Ag₃PbCl₂F₆ (C2/m, no. 12)
functional: r2SCAN
nearest neighbours (Pb–F): 2.08 Å
nearest neighbours (Ag–F): 2.42 Å
nearest neighbours (Ag–Cl): 2.48 Å

lanthanum magnesium indium germanide (LaMgInGe₂) (P3m1, no. 156)
functional: r2SCAN
nearest neighbours (Mg–Ge): 2.71 Å
nearest neighbours (In–Ge): 2.76 Å
nearest neighbours (La–Ge): 3.13 Å

Li₃Fe₂(PO₄)₂F₂ (P1̄, no. 2)
functional: r2SCAN+U
nearest neighbours (P–O): 1.52 Å
nearest neighbours (Li–F): 1.89 Å
nearest neighbours (Fe–O): 1.95 Å

potassium thallium tungsten fluoride (KTl₂WF₆) (P2₁/c, no. 14)
functional: r2SCAN+U
nearest neighbours (W–F): 2.08 Å
nearest neighbours (K–F): 2.58 Å
nearest neighbours (Tl–F): 2.77 Å

Na3Sr2MoO6 (C2/m)
functional: r2SCAN+U
nearest neighbours (Mo–O): 2.00 Å
nearest neighbours (Na–O): 2.31 Å
nearest neighbours (Sr–O): 2.45 Å

Hf4C2TeSe (P-6m2)
functional: r2SCAN
nearest neighbours (Hf–C): 2.31 Å
nearest neighbours (Hf–Se): 2.78 Å
nearest neighbours (Hf–Te): 2.93 Å

C₃H₉BF₃P (P2₁/m, no. 11)
functional: r2SCAN+rVV10
nearest neighbours (C–H): 1.09 Å
nearest neighbours (B–F): 1.39 Å
nearest neighbours (C–P): 1.80 Å

La-Ni-Ga compound La₃Ni₈Ga (R3m, no. 160)
functional: r2SCAN
nearest neighbours (Ni–Ni): 2.46 Å
nearest neighbours (Ni–Ga): 2.64 Å
nearest neighbours (La–Ni): 2.82 Å

potassium strontium nickel fluoride (K₂SrNiF₆) (Pmmn, no. 59)
functional: r2SCAN+U
nearest neighbours (Ni–F): 2.00 Å
nearest neighbours (Sr–F): 2.35 Å
nearest neighbours (K–F): 2.69 Å

yttrium magnesium nickel germanide (Y₂MgNi₃Ge₄) (P4̄m2, no. 115)
functional: r2SCAN
nearest neighbours (Ni–Ge): 2.32 Å
nearest neighbours (Mg–Ge): 2.56 Å
nearest neighbours (Y–Ge): 3.09 Å

scandium iron carbide (Sc₂FeC₂) (Pnma, no. 62)
functional: r2SCAN
nearest neighbours (Fe–C): 1.83 Å
nearest neighbours (Sc–C): 2.28 Å

C₁₅H₁₈N₂O₂ (P1̄, no. 2)
functional: r2SCAN+rVV10
nearest neighbours (H–N): 1.02 Å
nearest neighbours (C–H): 1.08 Å
nearest neighbours (C–O): 1.25 Å
nearest neighbours (C–N): 1.33 Å
nearest neighbours (C–C): 1.37 Å